Computed values

With rev-vdW-DF2, we obtain for a sheet of WSSe (P-3m1) (1 layer) (remark: doubtful) an electron band mass of 0.35 m_0.

With HSE06@PBE, we obtain for a neutral selenium vacancy (site 3 of 3) in trigonal ordered InSe0.75S0.25 (P3m1) (32-atom cell) a theoretical largest spacing between adjacent energy levels near the Fermi level of 0.828 eV and a theoretical energy gap between occupied and unoccupied states of 0.828 eV.

With PET-MAD-S 1.6 (machine-learned potential), we obtain for a (110)-oriented surface of tetragonal RuAl2 (I4/mmm) (13.3 Å film) a γ_surf of 1.87 J/m^2.

Calculations on a (001)-oriented surface of monoclinic hafnium(IV) selenide (HfSe2) (P21/c) (6.6 Å film) with DFT (PBE) yield an EA of 4.72 eV.

With DFT (PBEsol), we obtain for a neutral oxygen vacancy (site 3 of 6) in trigonal CdZn2O3 (P3m1) (36-atom cell) an avg. 1NN radial relaxation around the defect (+ outward, − inward) of -0.241 angstrom and a largest host-atom relaxation distance of 0.302 angstrom.

Calculations on arsenic at the oxygen position (6-fold site) in hexagonal lanthanum sesquioxide (P-3m1) (1 in 18) with PBE+D3 yield a net magnetic moment of the simulation cell (spin only) of 1 Bohr magnetons and a largest on-site spin moment of 0.314 Bohr magnetons.

With DFT (LDA), we obtain for a (010)-oriented surface of orthorhombic PtPdSi2 (Pmc21) (12.2 Å film) (remark: doubtful: it includes the strain energy of another functional's geometry) a γ_surf of 2.37 J/m^2.

With DFT (PBEsol), we obtain for a (11-20)-oriented surface of trigonal magnesium tin nitride (MgSnN2) (P3m1) (8.6 Å film) an EA of 4.93 eV.

Calculations on a neutral tantalum vacancy in hexagonal TaMoSe4 (P-6m2) (24-atom cell) with PBE+D3(BJ) yield an avg. 1NN radial relaxation around the defect (+ outward, − inward) of -0.006 angstrom and a largest host-atom relaxation distance of 0.096 angstrom.

With DFT (PBE), we obtain for a neutral Se vacancy (next to 1 Hf and 2 Zr) in a sheet of HfZrTaSe6 (27-atom cell, from the pure elements) (remark: doubtful: it includes the strain energy of another functional's geometry) an E_f of 2.79 eV.

Calculations on tin at the antimony position (site 1 of 3) in trigonal ordered InAs0.5Sb0.5 (P3m1) (1 in 9) with r2SCAN+D3(BJ)-ATM (remark: doubtful: it includes the strain energy of another functional's geometry) yield a ΔE_sub of 0.93 eV.

With DFT (r2SCAN), we obtain for Al4AsSb3 (Pmm2) a cell volume per atom of 27.8 Å3/atom.

Calculations on a (11-20)-oriented surface of rhombohedral Ag3Al4 (R3m) (5.8 Å film) with DFT (PBE) (remark: doubtful: it includes the strain energy of another functional's geometry) yield a γ_surf of 0.96 J/m^2.

Calculations on monoclinic SiGeN2O (Cc) with DFT (r2SCAN) yield an alloy formation enthalpy from the Cmc21 parent compounds Ge2N2O and Si2N2O of 1.668 meV per atom.

With DFT (r2SCAN), we obtain for a (11-20)-oriented surface of rhombohedral MgZr (R-3m) (10.6 Å film) an average nearest-neighbour interatomic distance of 2.985 angstrom, a film thickness measured between the outermost atomic centers of 9.223 angstrom and a shortest interatomic distance d_min of 2.893 angstrom.

Calculations on hexagonal H4NF (P63mc) with TPSS yield a theoretical largest spacing between adjacent energy levels near the Fermi level of 6.725 eV and a theoretical energy gap between occupied and unoccupied states of 6.725 eV.